Calculated properties

[r²SCAN] cubic NaSn₃ in Pm3̄m: shear modulus of elasticity = 8 GPa, tensile modulus = 23 GPa
[r²SCAN] triclinic Hf₃O₈Zr in P1: crystal density = 9.33 g/cm3, energy above the lowest-energy combination of other phases = 20 meV/atom, energy of cohesion = 7.73 eV/atom
[r²SCAN+rVV10] tetragonal Pb₂Pd in I4/mcm: crystal density = 12.45 g/cm3, energy above the lowest-energy combination of other phases = -12 meV/atom, energy of cohesion = 3.78 eV/atom, DOS at the Fermi level = 0.49 per eV per atom
[HSE] monoclinic O₈Te₃Zn₂ in C2/c: κ_ph(300 K) along a from HSE06 Boltzmann transport calculations = 1.63 W/(m·K), lattice contribution to the thermal conductivity along b at room temperature (Boltzmann transport, HSE06 hybrid functional) = 1.34 W/(m·K), lattice thermal conductivity along the c axis at room temperature (BTE, HSE06) = 1.69 W/(m·K), thermal-conductivity-weighted median phonon mean free path at room temperature from HSE06 BTE calculations = 8.7 nm, directionally averaged lattice thermal conductivity κ_L of the isotopically pure crystal at room temperature from the HSE06 phonon BTE = 1.51 W/(m·K), 4ph share of the total scattering rate of heat-carrying phonons at room temperature (HSE06 phonon BTE) = 16.9 %
[r²SCAN] cubic N₄Ti₃Zr in Pm3̄m: relative spread of the superconducting gap over the Fermi surface (r2SCAN, with any SOC correction) = 31 %, clean-limit λ_L (r2SCAN, SOC-corrected where applicable) = 36 nm, r2SCAN superconducting coherence length in the clean limit, including any spin-orbit correction = 33 nm, λ⟨ω²⟩ (r2SCAN, with any SOC correction) = 1154 meV², logarithmic moment ω_log of the Eliashberg spectral function at the r2SCAN level, after any spin-orbit correction = 27.4 meV, depairing critical current density in the clean limit = 235 MA/cm²
[r²SCAN] tetragonal Mg₂P₄PbSi in I4̄: lattice thermal conductivity κ_a at room temperature from r2SCAN BTE calculations = 12.96 W/(m·K), r2SCAN lattice thermal conductivity κ_L in the b direction at room temperature from the phonon Boltzmann equation = 12.96 W/(m·K), r2SCAN BTE lattice thermal conductivity along c at room temperature = 11.59 W/(m·K), phonon mean free path at 50% cumulative lattice thermal conductivity at room temperature (BTE, r2SCAN) = 289.3 nm, κ_L (avg., isotopically pure, 300 K, r2SCAN-BTE) = 12.68 W/(m·K), four-phonon contribution to the total scattering rate of heat-carrying phonons at room temperature (BTE, r2SCAN) = 7.0 %
[HSE] orthorhombic CaNb₂O₄ in Pbcm: theoretical E_g^dir = 2.35 eV, theoretical fundamental gap including spin–orbit effects = 2.14 eV
[HSE] monoclinic As₄Ga₂Sr₃ in C2/c: theoretical E_g^dir = 1.46 eV
[r²SCAN+U] triclinic Mo₂O₈ScZn₃ in P1̄: theoretical E_g^dir = 1.49 eV
[r²SCAN+U] triclinic KMnO₄P in P1̄: formation enthalpy = -2.49 eV/atom
[r²SCAN+U] Ca6AlCr3Si6O24 in C2/c: theoretical E_g^dir = 3.75 eV
[r²SCAN+rVV10] Na2DyCl5 in Pnma: shear modulus of elasticity = 16 GPa, tensile modulus = 40 GPa